Calculated properties

compound  space group  system  method  result
Y$_{3}$NiGa$_{10}$ intermetallic  Pmmm, No. 47  -  r2SCAN meta-GGA  bulk modulus B$_{0}$ 89 GPa
La$_{2}$CoSn$_{4}$ intermetallic  Amm2, No. 38  (001) surface plane  r2SCAN meta-GGA  surface formation energy 0.9 J/m2
In6Ti2O13  R-3  -  r2SCAN meta-GGA  r2SCAN high-frequency relative permittivity 4.18
ScRu$_{4}$Sn$_{3}$ intermetallic  I4/mmm, No. 139  -  r2SCAN meta-GGA  volume per atom 16 Å³ per atom
AgCdInS$_{3}$ (silver cadmium indium sulfide)  Cm, No. 8  -  strained cells' levels (r2SCAN, without spin-orbit coupling)  hole deformation potential 2.3 eV
Y$_{10}$In$_{3}$Bi$_{3}$ intermetallic  P-62m, No. 189  (10-10) surface plane  DFT (PBEsol)  workfunction 4.0 eV
Ba$_{3}$Lu$_{4}$O$_{9}$ (barium lutetium oxide)  R32, No. 155  -  r2SCAN with the gap of HSE06, with independent particles  highest principal refractive index n$_{max}$ (λ → ∞) 1.98; single-oscillator energy E$_{0}$ 9.4 eV
Lu$_{6}$FeBi$_{2}$ intermetallic  P-62m, No. 189  -  r2SCAN+rVV10, from the optical spectrum  intraband plasma frequency 1.94 eV
HfMoO$_{4}$ (hafnium molybdenum oxide)  C2/m, No. 12  (20-1) surface plane  r2SCAN meta-GGA  ionization potential 5.3 eV
Nb$_{4}$NiBi$_{2}$ intermetallic  I4/mcm, No. 140  -  r2SCAN meta-GGA  calculated band gap E$_{g}$ 0.0 eV
chalcopyrite BeSnP$_{2}$  -  -  HSE06 hybrid DFT  calculated direct gap E$_{g}$^dir 1.74 eV
tetradymite-type Bi$_{2}$Te$_{2}$Se  -  -  AMSET without the carriers' screening of phonons (r2SCAN's bands fitted to HSE06's, with spin-orbit coupling)  AMSET-predicted Seebeck coefficient α at n$_{h}$ = 10¹⁹ cm⁻³ and T = 600 K 170 μV K⁻¹; hole POP scattering rate at 600 K (undoped crystal) 139.4 per ps; fraction of hole scattering due to polar phonons in the pure crystal at 600 K 83 %; AMSET electrical conductivity at 600 K for a hole concentration of 10¹⁹ cm⁻³ 61 S/cm
Hg$_{2}$Zn$_{2}$TeSe$_{3}$  C2, No. 5  -  r2SCAN+rVV10  enthalpy of formation -0.5 eV per atom
Fe$_{7}$Ti$_{5}$O$_{18}$ (iron titanium oxide)  P1, No. 1  -  r2SCAN+U+rVV10  bulk modulus B$_{0}$ 193 GPa
Ti2PtGa  P4/mmm  (212) surface  r2SCAN meta-GGA  surface formation energy 1.9 J/m2
dolomite-type SrSn(BO3)2  R-3  -  HSE06 hybrid DFT  calculated band gap E$_{g}$ 5.8 eV